When KAgZn3S2O2 (Cm) is calculated with SevenNet-0 (machine-learned potential) (remark: doubtful: the cell and its end members may not have kept one structure), the energy relative to the composition-weighted average of KAgZn3O4 and KAgZn3S4 in their Cm forms is 54.74 meV per atom.